compound  space group  functional  formation energy [eV per atom]
GaGeAs  Pmn2_1, orthorhombic  r2SCAN+rVV10  -0.27
KTi2SbO6  P-3, trigonal  r²SCAN  -2.67
TmLuO3  R-3, rhombohedral  HSE06+D3  -3.79
Mn2FeC  P2_1/c, monoclinic  r²SCAN  0.06
Al5Ge3  Pmma  r²SCAN  0.04
Li4Mn2As3  Imm2  r²SCAN  -0.68
Cs3RbPb2Si2  I-4c2, tetragonal  r²SCAN  -0.25
orthorhombic LaGaO3  Pnma  HSE  -2.80
LiAlGeSi6As2  P3m1, trigonal  r²SCAN  -0.19
Cr3MnB8  Pm, monoclinic  r²SCAN  -0.31
Ba3TiO5  Amm2, orthorhombic  r²SCAN  -3.15
AgCdSCl  P4/mmm, tetragonal  r2SCANh  -0.69
BiSbAs  P-3m1, trigonal  r2SCAN+rVV10  0.01
Sc2Si2O7 (scandium disilicate)  Pnma, orthorhombic  r2SCAN+rVV10  -3.43
Hf2OS3  P2_1/m, monoclinic  r2SCAN+rVV10  -2.27
Li4Bi3  Pmmm, orthorhombic  vdW-DF3-opt2  -0.42
Zn3TiVN5  P21  r²SCAN  -0.78
Sn2TeS  Pmn21  r²SCAN  -0.34
Tm6SeO12  R-3, rhombohedral  HSE  -3.16
Ir4Si3  R-3m, rhombohedral  r²SCAN  -0.59
Mn3Fe3Si2  R3m  r²SCAN  -0.20
MnGe5Te6Se  R3m  r²SCAN  -0.15
ordered Sn0.5Ge0.5S  P2_1, monoclinic  r2SCAN+rVV10  -0.35
HfNb2S9  P2_1/m, monoclinic  rVV10  -0.94